Simulation summary

crystal	symmetry	method	plasma frequency [eV]	rms Fermi velocity [×10⁵ m/s]	resistivity times mean free path [×10⁻¹⁶ Ω m²]	lowest plasma frequency [eV]	highest plasma frequency [eV]	resistivity times mean free path along best axis [×10⁻¹⁶ Ω m²]
LaYInSn	Amm2	DFT (r2SCAN)	2.75	3.81	26.8	1.85	3.78	14.8
YPd₇P₂	I4/mmm	DFT (r2SCAN)	4.03	4.67	16.4	3.29	4.35	13.4
Li₃Cr₂PaSe₆	C2/m	DFT (r2SCAN)	1.22	2.15	76.6	0.60	1.52	51.9
Sc₄Ni₁₃C₄	Cmmm	DFT (r2SCAN)	2.15	2.08	24.0	1.97	2.34	22.6
MnNi6Al	P4/mmm	DFT (r2SCAN)	5.14	4.60	10.1	5.13	5.15	10.0
Sc₅RhZn₄	P4/mmm	DFT (r2SCAN)	4.54	4.56	11.6	4.18	4.71	11.0
Y₂Rh₃PtSi₄	P-4m2	DFT (r2SCAN)	4.16	5.52	16.3	2.65	4.73	12.4
YHfCu6	Pmm2	DFT (r2SCAN)	3.91	4.14	14.8	3.42	4.39	12.0
Pd₄AgGa	Cmmm	DFT (r2SCAN)	5.45	6.93	12.3	4.67	5.97	10.4
SrAcGa₃	Cmcm	DFT (r2SCAN)	2.55	3.59	29.0	0.95	3.14	19.2
Sr₂Pt₃AgGa₄	P-4m2	DFT (r2SCAN)	4.32	5.50	15.0	3.16	4.80	11.9
Fr2Tl3Pb	C2/c	DFT (r2SCAN)	3.11	6.63	35.1	0.46	5.31	12.2
SrBi₂F₁₁	Ibam	DFT (r2SCAN)	1.42	2.32	63.2	0.27	1.82	40.0
Ba3Sn11	Immm	DFT (r2SCAN)	3.84	6.20	22.8	2.82	4.39	17.5
CaPdAl₃	P2₁/m	DFT (r2SCAN)	4.81	6.26	14.6	3.64	5.96	10.3
Zr3GeN	Cmcm	DFT (r2SCAN)	3.20	3.89	20.2	2.15	4.39	11.4